Computed values

Crystal	Symmetry	System	Theory	Remark	Result
4H-SiC	P63mc	Si on C's site next to interstitial O, 4H polytype, charge -1, spin 1/2, on the hexagonal site of C, about Cs symmetry, nucleus: Si with 1 O at 1.82 Å, 3 C at 1.89 to 1.90 Å and 1 Si at 2.24 Å, 2.24 Å from the atom with the most spin	PBEsol on HSE06 geometries	this charge is never the stable one	local spin population from Voronoi analysis 0.132 electrons
gaseous As(NEt2)2(OH)	-	name: bis(diethylamino)(hydroxy)arsine	binary-encounter-Bethe (BEB) theory on Hartree-Fock orbitals with an ωB97M-V threshold	not checked against measurements	electron energy at the ionization cross section maximum 77 eV
O vacancy in the interface region of SiO2 on relaxed Si0.25Ge0.75(001)	-	5.4 Å into the amorphous SiO2 from interface 1, total charge 0, reaction: Si-Si + H2 → Si-H + H-Si	r2SCAN meta-GGA	one path at one site in one model; may include a change elsewhere in the stack; not checked against measurements	energy change from the isolated neutral site and gaseous H2 to the initial state 0.16 eV; transition-state energy, ETS, with the bare neutral site and H2 in the gas phase as the energy zero 2.30 eV; energy of the final state with respect to the neutral site plus free H2 -0.91 eV
zinc-blende ZnSe	F-43m	vacancy of Se next to interstitial H, charge +1, atom: Zn with 3 Se at 2.37 Å, 3.0 Å from the defect	HSE06 ΔSCF on r2SCAN geometries	such values missed their lab check, which had only other elements	Zn 2p core-level binding energy shift from the defect-free crystal 0.94 eV
bare RuAl(110)	-	ordered monolayer of the carboxylic acid C12H24O3 (R-COOH → RCOO* + ½ H2, R = 11-hydroxyundecyl), 3.19 molecules per nm², 2 per cell	rev-vdW-DF2	not checked against measurements; r2SCAN+rVV10's magnetism here may be an artefact	energy change per molecule on reaction of the gas with the uncoated surface (negative if energy is released) -2.17 eV; monolayer formation energy per unit area from the uncoated surface and the gas (negative if favourable) -6.9 eV/nm²; Φ_bare 4.95 eV
reaction Co(acac)3* → Co(CH3C(O)CHC(CH2)O)(acac)2* + H* on Co/Si-terminated CoSi(100) precovered with 20.5 Co per nm²	-	1.56 nm² cell, acac: acetylacetonate	harmonic transition-state theory on optB88-vdW//rev-vdW-DF2	the same calculation in rev-vdW-DF2 missed its lab check on clean surfaces' barriers; may be too fast, as any rise to the separated fragments isn't counted	decadic logarithm of the forward rate coefficient in s⁻¹ at 200 °C 12.4; decadic logarithm of the forward rate coefficient in s⁻¹ at 300 °C 12.6; decadic logarithm of the forward rate coefficient in s⁻¹ at 400 °C 12.6; log10 of the reactive sticking coefficient at 300 °C 0.0
a regular Al-O bond near the interface of amorphous Al2O3 on amorphous SiO2	-	0.1 Å into the amorphous Al2O3 from interface 2, total charge 0, reaction: Al-O + H2 → Al-H + H-O	r2SCAN meta-GGA	one path at one site in one model; the bonds that change differ from those named; not checked against measurements	ΔE_rxn 0.87 eV
a-Ga-Zn-O (cation ratio Ga:Zn = 5:1)	-	O atom (bonded to 3 Ga; 2.92 Å from the defect) at an O vacancy holding one H (charge +1; as H on metal; the missing O was bonded to 2 Ga and 1 Zn; nearest metals Ga at 1.6 Å, Zn at 2.3 Å, Ga at 2.8 Å, Ga at 2.8 Å and Ga at 3.2 Å)	r2SCAN meta-GGA	such values missed their lab check; a learned potential made the glass	nuclear quadrupole coupling constant C_Q of ¹⁷O 5.81 MHz; EFG asymmetry parameter η 0.50
wurtzite gallium nitride	-	manganese at the gallium position paired with a missing gallium atom (Mn_Ga–v_Ga), charge -3, spin 2, about Cs symmetry, nucleus: Ga with 4 N at 1.85 to 1.99 Å, 3.11 Å from the atom with the most spin, mean of 2 alike	HSE06 hybrid DFT	may be spin-contaminated; the isotropic part lacks core polarization	smallest-magnitude principal value of the ⁶⁹Ga hyperfine tensor 9.93 MHz; middle principal value of A(⁶⁹Ga) by magnitude 10.6 MHz; principal value of A(⁶⁹Ga) with the greatest magnitude 12.6 MHz
amorphous InGaZnO4 (cooled at 270 K/ps)	-	O atom (bonded to 2 In and 1 Zn; 2.84 Å from the defect) at an O vacancy with one H 2.1 Å away (charge -1; as H on metal; the missing O was bonded to 1 Ga and 3 Zn; the metals nearest to the vacant site are Ga at 1.7 Å, Zn at 1.8 Å, Zn at 2.0 Å, Zn at 2.6 Å and Zn at 2.7 Å)	r2SCAN meta-GGA	not checked against measurements; a learned potential made the glass; it may ionize in a larger cell; metals trap two of the electrons, and in HSE06 such forms are almost never as stable as charge +1; includes a lasting rearrangement of the glass; without the cell's charged background, about 0.2 eV higher per unit of positive charge; with the core hole its sign may differ	initial-state oxygen 1s core-electron binding energy minus its mean value in the film without defects -0.14 eV; initial-state O 1s core-level binding energy shift relative to the same atom in the defect-free structure -0.28 eV
HfO2/GaN(0001) interface with a nearby nitrogen vacancy	-	0.9 Å into GaN from interface 2, N-face GaN (000-1) / HfO2, mixed 3 Ga, 1 Hf coordination	r2SCAN meta-GGA	one site in one model; one charge is only metastable; the same calculation in HSE06 missed its lab check	-1/-2 CTL relative to the GaN VBM 3.10 eV; -1/-3 CTL relative to the GaN VBM 2.95 eV; -2/-3 CTL relative to the GaN VBM 2.80 eV
reaction Ir(EtCp)(cod)* + O* → Ir(EtCp)* + cyclo[CH(O)CH2CH2CHCHCH2CH2CH]* on Ir(211) precovered with 7.7 O per nm²	-	1.82 nm² cell, cod: 1,5-cyclooctadiene	optB88-vdW//rev-vdW-DF2	the same calculation in rev-vdW-DF2 missed its lab check on clean surfaces' barriers; the path may rise further; only an estimate, as no saddle converged; further bonds break past the saddle	reaction barrier referenced to the separately adsorbed reactants 2.94 eV